Relaxed structures from a DFT study of interstitial Na at the threading screw (c-type) dislocation in GaN (P63mc)

They can include metastable forms and reference structures, such as a clean host or a free molecule. Learned potentials proposed many of the starting structures, and made any amorphous part.

The defect in the dipole's cell (Ga336N336Na, charge -1), relaxed in r2SCAN:
673
Lattice="17.5781 -19.2567 2.5678 20.6375 19.2567 -2.5087 0 0 10.3674" pbc="T T T"
N 15.404 13.291 -1.395
N 16.971 10.537 -1.34
N 23.312 10.57 -1.302
N 24.905 13.322 -1.287
N 20.139 10.559 -1.243
N 18.558 13.318 -1.186
N 21.731 13.327 -1.158
N 23.312 16.088 -0.986
Ga 13.745 8.71 -0.92
Ga 26.528 8.711 -0.881
N 20.144 16.084 -0.943
Ga 15.353 11.454 -0.801
Ga 15.333 5.96 -0.661
Ga 24.898 6.005 -0.679
Ga 16.937 8.71 -0.685
Ga 23.321 8.737 -0.667
Ga 24.932 11.468 -0.728
Ga 20.128 8.725 -0.599
Ga 18.537 11.467 -0.618
Ga 21.732 11.476 -0.595
Ga 16.947 14.219 -0.57
Ga 18.526 5.973 -0.513
Ga 21.714 5.987 -0.517
Ga 20.138 14.217 -0.457
Ga 23.333 14.218 -0.505
Ga 23.286 3.247 -0.363
N 4.281 3.248 -0.252
Ga 16.931 3.222 -0.332
Ga 20.113 3.234 -0.288
Ga 18.553 16.967 -0.235
Ga 21.728 16.965 -0.219
N 33.187 3.434 -0.112
Ga 12.19 0.464 0.018
Ga 15.364 0.471 -0.013
Ga 18.534 0.476 -0.006
Ga 21.683 0.488 -0.006
N 7.51 3.237 0.056
N 9.266 0.391 0.232
Ga 2.672 2.29 0.236
Ga 23.358 -2.265 0.351
Ga 5.848 2.288 0.353
Ga 34.569 2.316 0.39
N 28.282 -3.143 0.478
Ga 13.814 -2.286 0.478
N 31.226 5.898 0.503
N 9.056 5.96 0.498
Ga 26.553 -2.26 0.575
Na 31.666 2.233 0.667
N 10.618 8.716 0.69
N 29.66 8.708 0.744
Ga 24.966 -5.02 0.765
N 8.95 -3.155 0.778
N 29.468 2.974 0.754
N 10.74 3.223 0.805
Ga 32.951 5.042 0.843
N 7.434 -5.937 0.923
Ga 12.238 -5.032 0.908
Ga 10.632 -2.249 0.938
Ga 29.657 0.773 0.934
Ga 9.057 2.388 0.872
Ga 7.401 5.039 0.87
N 28.084 5.913 0.95
N 12.216 5.957 0.968
N 13.786 8.71 1.035
Ga 10.648 -7.786 1.145
Ga 26.566 -7.772 1.07
N 31.465 -3.206 1.147
Ga 8.986 7.789 1.145
N 26.497 8.714 1.076
Ga 28.157 -4.982 1.172
N 15.391 11.447 1.152
N 24.907 11.49 1.228
N 5.825 -3.172 1.319
N 26.286 3.322 1.316
N 15.358 5.933 1.295
N 24.847 6.014 1.273
N 16.956 8.697 1.269
N 23.294 8.745 1.286
N 18.551 11.473 1.335
Ga 29.738 -7.778 1.441
Ga 9.065 -4.995 1.365
N 13.786 3.147 1.435
Ga 29.722 4.869 1.355
Ga 10.581 5.033 1.388
N 18.53 5.946 1.441
N 21.697 5.969 1.436
N 20.125 8.72 1.354
N 21.722 11.491 1.358
N 16.982 14.23 1.384
N 23.319 14.25 1.45
Ga 7.482 -7.785 1.503
N 34.558 -3.163 1.529
N 27.726 0.64 1.455
Ga 12.159 7.799 1.532
N 20.145 14.243 1.497
Ga 29.897 -2.246 1.62
N 16.944 3.177 1.624
N 23.242 3.213 1.59
Ga 28.13 7.763 1.553
Ga 13.752 10.55 1.642
Ga 31.358 -5.051 1.681
N 7.173 -0.378 1.664
N 20.105 3.194 1.666
Ga 26.531 10.551 1.72
N 18.565 17 1.72
N 21.731 17.003 1.736
Ga 5.884 -5.04 1.788
N 4.19 -0.395 1.808
Ga 26.472 5.139 1.826
Ga 15.338 7.794 1.836
Ga 15.373 13.263 1.841
Ga 7.405 -2.259 1.891
N 1.071 -0.411 1.857
N 36.162 -0.406 1.924
N 33.072 -0.32 1.876
N 15.39 0.401 1.942
N 18.548 0.426 1.949
N 21.704 0.438 1.949
N 24.841 0.436 1.908
Ga 27.839 2.441 1.898
Ga 13.741 5.037 1.865
Ga 24.911 7.844 1.853
Ga 16.948 10.536 1.892
Ga 23.329 10.574 1.93
Ga 24.937 13.311 1.94
N 12.24 0.296 1.973
Ga 18.534 7.802 1.994
Ga 21.724 7.82 1.999
Ga 20.136 10.557 1.988
Ga 18.547 13.295 2.042
N 30.267 -0.43 2.148
Ga 12.219 2.225 2.05
Ga 16.932 5.052 2.093
Ga 23.304 5.082 2.073
Ga 21.737 13.309 2.072
Ga 4.265 -2.283 2.192
N 20.181 -2.322 2.245
Ga 32.966 -2.238 2.161
Ga 24.835 2.339 2.249
N 2.651 2.353 2.192
Ga 20.121 5.063 2.155
Ga 23.335 16.055 2.242
N 15.531 -16.014 2.314
N 18.673 -16.013 2.252
N 16.996 -2.334 2.269
N 23.372 -2.321 2.308
Ga 8.81 0.346 2.306
Ga 15.36 2.294 2.313
N 5.825 2.38 2.303
Ga 20.14 16.047 2.287
N 13.824 -2.36 2.429
Ga 18.53 2.307 2.388
Ga 21.694 2.319 2.379
N 34.483 2.373 2.372
N 17.039 -13.27 2.504
N 20.235 -13.274 2.509
N 18.604 -5.066 2.475
N 21.797 -5.062 2.518
N 26.6 -2.313 2.543
N 18.622 -10.537 2.604
N 17.015 -7.8 2.626
N 20.212 -7.801 2.609
N 15.408 -5.081 2.58
Ga 26.492 -0.373 2.637
Ga 2.634 0.465 2.594
Ga 5.734 0.474 2.586
N 23.438 -13.281 2.688
N 13.857 -13.211 2.663
N 15.428 -10.521 2.685
N 21.823 -10.538 2.679
N 23.41 -7.795 2.745
N 24.994 -5.046 2.719
Ga 13.83 -0.459 2.748
Ga 16.978 -0.451 2.692
Ga 20.137 -0.442 2.687
Ga 23.294 -0.43 2.696
Ga 34.617 0.478 2.7
Ga 37.719 0.462 2.677
Ga 17.092 -16.973 2.815
N 13.805 -7.821 2.797
N 8.973 2.273 2.827
N 7.43 5.066 2.823
N 32.879 5.12 2.816
N 12.191 -10.553 2.918
N 25.018 -10.544 2.91
N 12.225 -5.095 2.86
N 10.675 -2.423 2.898
Ga 31.694 0.629 2.895
N 31.226 2.463 2.911
N 26.596 -7.796 3.025
Ga 18.597 -3.198 2.967
Ga 21.776 -3.189 2.993
Ga 4.224 3.218 2.977
Ga 15.447 -14.21 3.119
Ga 18.631 -14.213 3.06
Ga 21.809 -14.214 3.146
N 10.605 -7.781 3.102
N 28.182 -5.066 3.125
Ga 15.429 -3.212 3.061
Ga 24.97 -3.152 3.145
Ga 10.713 -0.538 3.107
N 9.033 7.776 3.103
Ga 17.028 -11.459 3.237
Ga 20.21 -11.458 3.237
Ga 17.021 -5.954 3.199
Ga 20.198 -5.948 3.172
Ga 15.437 -8.705 3.343
Ga 18.615 -8.705 3.253
Ga 21.796 -8.7 3.316
Ga 23.379 -5.935 3.295
N 9.01 -4.998 3.326
Ga 7.388 3.185 3.269
Ga 32.884 3.262 3.292
N 10.627 4.978 3.349
N 29.63 5 3.305
Ga 23.388 -11.46 3.398
Ga 13.853 -11.434 3.395
N 29.782 -7.786 3.397
Ga 13.844 -5.981 3.383
Ga 12.295 -3.247 3.363
Ga 24.97 -8.705 3.528
N 7.439 -7.767 3.461
N 29.878 -2.536 3.537
N 12.201 7.762 3.491
N 28.07 7.777 3.512
Ga 12.231 -8.722 3.574
Ga 26.541 -5.947 3.586
N 31.423 -5.089 3.63
N 13.788 10.54 3.598
Ga 10.645 -11.52 3.689
Ga 10.652 -5.947 3.729
N 5.852 -4.987 3.747
Ga 28.145 -3.234 3.679
Ga 8.982 5.935 3.723
Ga 31.282 5.928 3.704
N 26.491 10.555 3.676
N 27.932 2.305 3.818
N 13.788 4.993 3.823
N 26.442 5.073 3.78
N 15.37 7.774 3.792
N 24.885 7.82 3.806
N 16.964 10.544 3.845
N 15.381 13.309 3.794
Ga 9.066 -8.72 3.908
Ga 28.147 -8.7 3.861
N 7.435 -2.174 3.851
Ga 29.683 3.152 3.914
N 18.545 7.789 3.947
Ga 10.571 8.711 3.917
N 20.137 10.561 3.941
N 23.311 10.572 3.883
N 24.903 13.323 3.896
Ga 29.743 -5.949 4.023
Ga 9.08 -3.174 3.983
Ga 29.799 -0.654 4.039
N 12.236 2.18 3.996
Ga 10.563 3.144 3.997
N 16.953 5.02 4.047
N 23.285 5.053 4.028
N 21.715 7.806 3.952
Ga 29.705 8.701 3.971
N 18.552 13.319 3.997
N 21.727 13.329 4.027
N 32.997 -2.257 4.107
N 4.268 -2.235 4.148
N 20.121 5.037 4.109
Ga 7.482 -5.944 4.151
N 24.832 2.298 4.199
Ga 12.149 5.943 4.196
Ga 28.121 5.943 4.173
N 20.13 16.087 4.242
N 23.306 16.09 4.198
N 15.367 2.251 4.266
N 18.533 2.271 4.342
N 21.693 2.283 4.333
Ga 13.745 8.712 4.263
Ga 26.528 8.714 4.301
Ga 31.399 -3.301 4.394
Ga 15.344 11.464 4.382
Ga 5.905 -3.183 4.545
N 2.67 0.504 4.546
N 5.863 0.538 4.518
Ga 15.334 5.96 4.523
Ga 24.903 6.002 4.509
Ga 16.934 8.713 4.499
Ga 23.321 8.737 4.519
Ga 24.931 11.469 4.455
N 16.954 -0.489 4.646
N 20.126 -0.48 4.64
N 23.273 -0.479 4.647
N 26.376 -0.463 4.622
N 37.71 0.497 4.631
Ga 26.46 3.275 4.565
Ga 20.128 8.727 4.585
Ga 18.535 11.468 4.566
Ga 21.73 11.477 4.589
Ga 16.94 14.216 4.613
Ga 34.535 -3.222 4.745
N 13.764 -0.51 4.704
N 34.541 0.49 4.662
Ga 13.731 3.208 4.658
Ga 18.526 5.974 4.671
Ga 21.715 5.988 4.667
Ga 20.133 14.218 4.728
Ga 23.33 14.219 4.678
N 17.052 -16.91 4.773
N 31.363 0.383 4.803
Ga 28.006 0.505 4.82
Ga 23.29 3.254 4.825
N 18.581 -3.224 4.921
N 21.78 -3.221 4.95
Ga 7.513 -0.408 4.904
N 4.271 3.247 4.933
Ga 16.933 3.222 4.852
Ga 20.116 3.234 4.897
N 18.627 -14.165 5.015
N 15.379 -3.233 5.017
Ga 4.275 -0.451 5.044
Ga 18.529 16.962 4.953
Ga 21.718 16.965 4.965
N 15.433 -14.159 5.079
N 21.817 -14.161 5.099
N 20.201 -5.96 5.126
N 24.986 -3.217 5.107
Ga 1.084 -0.46 5.092
N 10.463 -0.408 5.087
Ga 24.85 0.521 5.107
N 17.018 -11.429 5.192
N 20.217 -11.43 5.19
N 18.61 -8.695 5.206
N 16.998 -5.961 5.153
Ga 32.962 -0.516 5.157
Ga 36.125 -0.467 5.165
Ga 12.191 0.464 5.202
Ga 15.367 0.471 5.171
Ga 18.542 0.476 5.178
Ga 21.706 0.489 5.176
N 7.506 3.237 5.24
N 13.819 -11.416 5.349
N 15.408 -8.693 5.297
N 21.813 -8.698 5.269
N 13.789 -5.966 5.339
N 23.406 -5.96 5.251
N 12.16 -3.212 5.326
N 32.869 3.238 5.264
N 23.415 -11.443 5.352
N 9.265 0.391 5.416
Ga 2.657 2.292 5.419
Ga 15.452 -16.034 5.539
Ga 18.634 -16.039 5.486
N 12.196 -8.707 5.531
N 25.011 -8.712 5.485
N 26.604 -5.957 5.547
Ga 16.991 -2.282 5.499
Ga 20.175 -2.274 5.473
Ga 23.358 -2.258 5.536
Ga 5.842 2.289 5.537
N 10.607 -11.473 5.646
N 28.216 -3.188 5.64
Ga 34.51 2.278 5.585
Ga 17.031 -13.291 5.734
Ga 20.209 -13.287 5.739
N 10.588 -5.944 5.688
Ga 18.601 -5.03 5.706
Ga 21.786 -5.024 5.747
Ga 13.814 -2.285 5.661
Ga 26.539 -2.249 5.73
N 31.214 5.948 5.665
N 9.055 5.959 5.682
Ga 18.615 -10.536 5.835
N 28.195 -8.717 5.819
Ga 20.202 -7.781 5.84
Ga 15.417 -5.04 5.81
Ga 13.859 -13.277 5.884
Ga 23.385 -13.294 5.915
Ga 15.435 -10.534 5.919
Ga 21.797 -10.535 5.909
N 9.02 -8.713 5.864
Ga 17.019 -7.784 5.859
Ga 24.965 -5.012 5.946
Ga 31.307 2.223 5.876
N 29.601 3.158 5.888
N 10.618 8.712 5.874
N 29.656 8.716 5.93
Ga 13.828 -7.797 6.026
Ga 23.386 -7.779 5.974
N 29.786 -5.942 5.982
N 8.948 -3.154 5.962
N 10.739 3.222 5.989
Ga 32.887 5.044 6.039
Ga 12.236 -10.556 6.142
Ga 24.979 -10.546 6.138
N 7.433 -5.936 6.107
Ga 12.238 -5.03 6.091
Ga 10.631 -2.248 6.122
Ga 9.055 2.388 6.055
Ga 7.399 5.038 6.053
N 28.075 5.937 6.136
N 12.217 5.955 6.152
N 13.788 8.707 6.219
Ga 10.648 -7.783 6.329
Ga 26.56 -7.777 6.253
N 31.386 -3.16 6.325
Ga 8.986 7.788 6.328
N 26.491 8.718 6.258
N 15.389 11.45 6.335
Ga 28.131 -5.002 6.353
N 24.906 11.489 6.411
Ga 9.064 -4.994 6.549
N 5.823 -3.171 6.503
N 26.456 3.183 6.508
Ga 29.718 4.97 6.536
N 15.361 5.931 6.479
N 24.885 5.963 6.462
N 16.957 8.697 6.452
N 20.13 8.715 6.539
N 23.306 8.727 6.472
N 18.553 11.471 6.519
N 21.726 11.485 6.542
Ga 29.736 -7.776 6.622
N 13.789 3.146 6.619
Ga 10.581 5.032 6.571
N 18.536 5.943 6.625
N 21.712 5.957 6.621
N 16.985 14.229 6.566
N 23.319 14.249 6.633
Ga 7.482 -7.784 6.687
N 34.533 -3.167 6.703
Ga 29.703 -2.23 6.657
Ga 12.16 7.797 6.716
Ga 28.119 7.777 6.74
N 20.146 14.241 6.681
N 7.17 -0.378 6.848
N 28.172 0.353 6.816
N 16.951 3.175 6.809
N 23.299 3.192 6.781
Ga 13.754 10.547 6.827
Ga 31.324 -5.023 6.864
N 20.125 3.189 6.852
Ga 26.528 10.551 6.905
N 18.561 16.998 6.905
N 21.731 16.999 6.918
Ga 5.883 -5.039 6.972
N 1.05 -0.411 7.044
N 4.182 -0.394 6.993
Ga 28.113 2.303 6.983
Ga 13.743 5.036 7.049
Ga 26.516 5.058 6.999
Ga 15.34 7.793 7.02
Ga 24.924 7.814 7.033
Ga 15.371 13.269 7.02
Ga 7.403 -2.258 7.075
N 32.919 -0.385 7.115
N 36.1 -0.41 7.119
N 15.395 0.401 7.126
N 18.56 0.425 7.133
N 21.733 0.432 7.13
N 24.909 0.416 7.068
Ga 16.948 10.537 7.074
Ga 23.333 10.563 7.112
Ga 24.936 13.31 7.124
N 29.448 -0.311 7.192
N 12.242 0.296 7.157
Ga 12.221 2.224 7.234
Ga 18.536 7.8 7.178
Ga 21.73 7.812 7.183
Ga 20.139 10.554 7.172
Ga 18.548 13.294 7.226
Ga 16.936 5.05 7.277
Ga 20.129 5.06 7.339
Ga 23.321 5.065 7.259
Ga 21.739 13.306 7.255
N 18.645 -16.012 7.438
Ga 4.261 -2.283 7.376
N 20.187 -2.323 7.429
Ga 32.917 -2.3 7.356
Ga 24.913 2.312 7.432
N 2.648 2.352 7.373
Ga 23.336 16.053 7.425
N 15.445 -16.011 7.493
N 17 -2.334 7.453
N 23.387 -2.326 7.496
Ga 8.808 0.345 7.49
Ga 15.365 2.293 7.497
N 34.511 2.344 7.527
N 5.822 2.38 7.485
Ga 20.139 16.048 7.47
N 13.826 -2.36 7.613
Ga 18.541 2.306 7.571
Ga 21.723 2.314 7.561
N 17.022 -13.278 7.689
N 20.228 -13.276 7.693
N 18.603 -5.067 7.659
N 21.798 -5.063 7.701
N 26.616 -2.392 7.708
N 13.817 -13.273 7.838
N 18.617 -10.541 7.788
N 17.01 -7.807 7.811
N 20.21 -7.803 7.793
N 15.409 -5.081 7.764
Ga 26.481 -0.48 7.8
Ga 2.622 0.464 7.778
Ga 5.729 0.474 7.77
N 23.435 -13.283 7.871
N 15.414 -10.543 7.871
N 21.82 -10.541 7.862
N 23.408 -7.8 7.928
N 24.991 -5.06 7.901
Ga 13.833 -0.459 7.932
Ga 16.984 -0.451 7.875
Ga 20.151 -0.442 7.869
Ga 23.325 -0.433 7.879
Ga 31.357 0.491 7.91
Ga 34.516 0.457 7.896
Ga 37.683 0.46 7.858
N 31.288 2.374 7.925
Ga 17.049 -16.964 7.991
N 13.807 -7.821 7.98
N 12.226 -5.096 8.044
N 8.971 2.273 8.01
N 7.429 5.065 8.006
N 32.85 5.129 7.964
N 12.195 -10.549 8.101
N 25.016 -10.547 8.093
N 10.676 -2.423 8.081
Ga 18.622 -14.213 8.246
N 26.594 -7.803 8.209
Ga 15.431 -3.212 8.245
Ga 18.6 -3.199 8.151
Ga 21.782 -3.189 8.178
Ga 4.222 3.217 8.159
Ga 15.434 -14.217 8.319
Ga 21.804 -14.215 8.33
N 10.607 -7.781 8.286
N 28.182 -5.094 8.314
Ga 24.976 -3.172 8.344
Ga 10.714 -0.538 8.29
N 9.033 7.776 8.286
Ga 17.024 -11.465 8.423
Ga 20.207 -11.46 8.421
Ga 18.612 -8.708 8.437
Ga 17.02 -5.958 8.383
Ga 20.198 -5.948 8.356
Ga 32.954 3.24 8.411
Ga 15.43 -8.717 8.527
Ga 21.793 -8.703 8.499
Ga 23.376 -5.942 8.479
N 9.011 -4.999 8.51
Ga 12.296 -3.247 8.546
Ga 7.386 3.185 8.452
N 10.626 4.978 8.533
N 29.634 4.963 8.514
Ga 13.836 -11.465 8.578
Ga 23.386 -11.462 8.582
N 7.436 -7.765 8.644
N 29.784 -7.794 8.579
Ga 13.846 -5.982 8.567
N 29.878 -2.538 8.601
Ga 24.968 -8.709 8.713
N 12.201 7.762 8.674
N 28.07 7.77 8.699
Ga 12.235 -8.721 8.759
Ga 26.537 -5.959 8.777
N 31.413 -5.077 8.814
N 13.79 10.537 8.783
Ga 10.647 -11.496 8.878
Ga 10.653 -5.947 8.912
N 5.852 -4.987 8.93
Ga 28.159 -3.274 8.867
N 27.893 2.294 8.92
N 26.437 5.069 8.95
Ga 8.981 5.935 8.906
Ga 31.291 5.905 8.908
N 26.492 10.552 8.861
Ga 28.147 -8.704 9.045
N 7.436 -2.175 9.034
N 13.787 4.993 9.006
N 15.371 7.773 8.976
N 24.885 7.818 8.985
Ga 9.064 -8.714 9.092
N 18.546 7.787 9.13
N 21.716 7.804 9.135
Ga 10.571 8.711 9.101
Ga 29.749 -5.964 9.21
Ga 9.081 -3.175 9.166
Ga 29.519 -0.77 9.15
N 12.234 2.18 9.179
Ga 10.561 3.144 9.18
Ga 29.651 3.123 9.159
N 16.952 5.02 9.231
N 23.285 5.047 9.212
Ga 29.705 8.697 9.156
Ga 7.482 -5.943 9.334
N 32.995 -2.283 9.297
N 4.269 -2.236 9.331
N 20.121 5.036 9.292
N 15.365 2.251 9.45
N 24.829 2.273 9.384
Ga 12.148 5.942 9.379
Ga 28.117 5.936 9.364
N 18.53 2.27 9.524
N 21.687 2.279 9.512
Ga 31.374 -3.282 9.572
Ga 5.906 -3.184 9.728
N 26.216 -0.587 9.741
N 2.67 0.502 9.729
N 5.864 0.537 9.701
Ga 26.442 3.293 9.735
N 16.949 -0.491 9.828
N 20.111 -0.483 9.821
N 23.232 -0.488 9.827
N 31.14 0.144 9.817
N 34.498 0.495 9.837
N 37.703 0.492 9.809
Ga 13.729 3.207 9.841
N 17.048 -16.913 9.945
Ga 34.534 -3.225 9.938
N 13.762 -0.511 9.887
Ga 27.684 0.57 9.903
N 18.579 -3.226 10.105
N 21.778 -3.226 10.133
Ga 7.514 -0.408 10.086
N 18.621 -14.168 10.2
N 15.378 -3.235 10.201
Ga 4.276 -0.453 10.226
N 15.42 -14.17 10.273
N 21.814 -14.162 10.283
N 16.997 -5.964 10.336
N 20.2 -5.962 10.309
N 24.992 -3.234 10.306
Ga 1.08 -0.463 10.27
Ga 32.878 -0.502 10.281
Ga 36.099 -0.46 10.336
N 10.463 -0.408 10.269
Ga 24.793 0.503 10.324
N 17.015 -11.433 10.375
N 20.215 -11.432 10.374
N 18.609 -8.698 10.389
N 23.406 -5.965 10.436
N 13.814 -11.429 10.528
N 23.415 -11.442 10.536
N 15.406 -8.697 10.479
N 21.812 -8.7 10.453
N 13.789 -5.969 10.523
N 12.16 -3.213 10.51
Ga 15.46 -16.051 10.733
Ga 18.632 -16.044 10.666
N 12.195 -8.714 10.715
N 25.015 -8.71 10.67
N 26.618 -5.947 10.736
Ga 16.99 -2.283 10.682
Ga 20.173 -2.276 10.656
N 10.601 -11.488 10.839
Ga 17.024 -13.294 10.919
Ga 20.206 -13.289 10.923
N 10.588 -5.946 10.872
Ga 18.6 -5.032 10.889
Ga 21.785 -5.027 10.931
Ga 18.612 -10.539 11.019
N 9.019 -8.716 11.048
N 28.198 -8.717 11.003
Ga 17.017 -7.787 11.042
Ga 20.201 -7.783 11.023
Ga 15.416 -5.042 10.994
Ga 13.837 -13.293 11.081
Ga 23.384 -13.295 11.098
Ga 15.429 -10.54 11.1
Ga 21.796 -10.537 11.093
Ga 13.827 -7.8 11.21
Ga 23.385 -7.782 11.158
N 29.8 -5.945 11.168
Ga 12.235 -10.565 11.327
Ga 24.98 -10.544 11.322
